Within DFT (PBE), a Sn_Al center in AlLi (space group R-3m) (+2% (111) epitaxial strain, dopant fraction 1/16) (remark: doubtful) is found to have an electronic density of states near the Fermi level (within about 0.4 eV) of 0.213 states/eV per atom.